Computed values

At the r²SCAN+DMFT at 600 K with a fixed double counting level, cubic CoSn (P2_13, #198) shows a DMFT magnetic-ion character of the band-edge states (lesser of the two edge values, 0 if there is no gap or a broad band defines it) of 0.00 %.
At the DFT (r2SCAN) level, monoclinic YSc2O4 (Pm, #6) shows a B0 of 166 GPa.
At the r²SCAN+U level, monoclinic CuMn2O5 (C2/c, #15) shows a B0 of 193 GPa.
According to DFT (r2SCAN), the (21-30) facet of hexagonal Zr2GaN (P6_3/mmc, #194) has a surface formation energy of 1.79 J m⁻².
At the r²SCAN+DMFT at 600 K, paramagnetic level, orthorhombic La2TiN3 (Immm, #71) (double counting: following, bands: r2scan, kelvin: 600) shows an Eg (DMFT, paramagnetic) of 0.0 eV, a ratio of the DMFT effective mass to the band mass of 1.13, a γ_DMFT per f.u. of 2.0 mJ/(mol K²), a local magnetic moment at long times in dynamical mean-field theory of 0.09 μB and an instantaneous local moment from dynamical mean-field theory of 1.333 μB.
According to DFT (r2SCAN), tetragonal TbCoGa4Ge (P4/mmm, #123) (remark: 4f moments left out) has a total magnetic moment per atom of 0.00 μB per atom.
According to a device simulation on DFT inputs, orthorhombic Ba3MoN4 (Pbca, #61) (light: 405, lifetime: 1, gap: HSE06, bands: semilocal, electron mobility: 2, hole mobility: 2) (remark: with an input set by hand) has an electron mobility in the cell of 2.0 cm²/Vs and a μh in the photovoltaic cell of 2.0 cm²/Vs.
At the DFT (r2SCAN) level, calcium-ferrite-type CaGa2O4 (Pnma) shows a modulus of rigidity of 103 GPa and a modulus of elasticity of 260.9 GPa.